Calculated properties

Task: estimate the r2SCAN on HSE06 geometries result for a S substitutional on O in HfZrO4 (HZO) (Pc, no. 7) (polar orthorhombic phase, Hf and Zr in alternate (001) planes, charge +1, spin 1/2, on the O site with 2 Hf and 1 Zr at a mean 2.11 Å, about C1 symmetry, nucleus: O with 2 Hf at 2.15 to 2.25 Å and 2 Zr at 2.18 to 2.23 Å, 2.88 Å from the atom with the most spin) (remark: this charge is never the stable one).
Answer: ¹⁷O quadrupole coupling constant -1.63 MHz and spin-up minus spin-down electron count in the atom's Voronoi cell 0.021 electrons

Task: estimate the r2SCAN on HSE06 geometries result for an Y–N defect pair (Y_Ti–N_O) in anatase titania (charge -1, spin 1/2, about C2v symmetry, nucleus: O with 3 Ti at 1.84 to 2.01 Å, 3.91 Å from the atom with the most spin, mean of 2 alike) (remark: this charge is never the stable one).
Answer: ¹⁷O quadrupole coupling constant -0.50 MHz and spin-up minus spin-down electron count in the atom's Voronoi cell -0.001 electrons

Task: estimate the r2SCAN on HSE06 geometries result for a Ge substitutional on La in hexagonal lanthanum(III) oxide (charge -2, spin 1/2, about C1 symmetry, nucleus: O with 3 La at 2.24 to 2.33 Å, 2.66 Å from the atom with the most spin) (remark: this charge is never the stable one).
Answer: ¹⁷O quadrupole coupling constant -1.37 MHz and spin-up minus spin-down electron count in the atom's Voronoi cell 0.049 electrons

Q: What does r2SCAN on HSE06 geometries give for Hg on Si's site in alpha-quartz SiO2 (P3221) (charge -1, spin 1/2, about C2 symmetry, nucleus: O with 2 Si at 1.60 to 1.63 Å, 4.66 Å from the atom with the most spin, mean of 2 alike)?
A: The ¹⁷O quadrupole coupling constant is -5.01 MHz and the spin-up minus spin-down electron count in the atom's Voronoi cell is 0.013 electrons.

Task: estimate the DD-PBE0 on HSE06 geometries result for Co on Hf's site in HfSiO4 (I41/amd) (charge +1, spin 3, about C1 symmetry, nucleus: O with 1 Si at 1.63 Å, 1 Co at 1.97 Å and 1 Hf at 2.25 Å, 1.97 Å from the atom with the most spin) (remark: a lower, rearranged state exists; the ground state is unsure; the sign means little, as η is near 1).
Answer: ¹⁷O quadrupole coupling constant -3.12 MHz

Task: estimate the DD-PBE0 on HSE06 geometries result for a Zr–Y defect pair (Zr_Al–Y_Al) in α-aluminium oxide (charge 0, spin 1/2, about C3 symmetry, nucleus: O with 3 Al at 1.83 to 1.98 Å and 1 Zr at 2.05 Å, 2.05 Å from the atom with the most spin, mean of 3 alike) (remark: the sign means little, as η is near 1).
Answer: ¹⁷O quadrupole coupling constant 2.65 MHz

Task: estimate the DD-PBE0 on HSE06 geometries result for a Ta–In defect pair (Ta_Hf–In_Hf) in monoclinic hafnium dioxide (P21/c, no. 14) (charge +1, spin 1/2, about C1 symmetry, nucleus: O with 3 Hf at 2.04 to 2.19 Å, 2.7 Å from the atom with the most spin) (remark: the sign means little, as η is near 1).
Answer: ¹⁷O quadrupole coupling constant -1.65 MHz

Task: estimate the r2SCAN on HSE06 geometries result for Hg on Ga's site in β-Ga2O3 (C2/m) (charge +1, spin 1, on the Ga site with 6 O at a mean 2.00 Å, about Cs symmetry, nucleus: O with 3 Ga at 1.89 to 2.08 Å and 1 Hg at 2.20 Å, 2.2 Å from the atom with the most spin, mean of 2 alike).
Answer: ¹⁷O quadrupole coupling constant -3.02 MHz and spin-up minus spin-down electron count in the atom's Voronoi cell 0.196 electrons